First-principles data

formula, system, functional, remark, log10(R_Ru(0001)/R_HfO2) for uptake at 150 °C, log10(R_Ru(0001)/R_HfO2) for uptake at 250 °C, log10(R_Ru(0001)/R_HfO2) for uptake at 350 °C
pristine Ru(0001) compared to a-HfO2 with a surface OH density of 6.7 per nm², "initial uptake of (cyclopentadienyl)tris(dimethylamido)hafnium after the inhibitor 3-hexyne (100 Pa; a layer with a one-molecule gap in each cell wherever it stays), precursor partial pressure 10 Pa", transition-state theory on rev-vdW-DF2//r²SCAN+rVV10 (no better than guessing on published processes), "this method missed its lab check on sticking probabilities; first steps on ideal surfaces, not a film's selectivity; one patch of a glass that a learned potential made; this approach missed its lab check on selectivity; uptake on Ru(0001) is rough", -15.4, -14.5, -13.6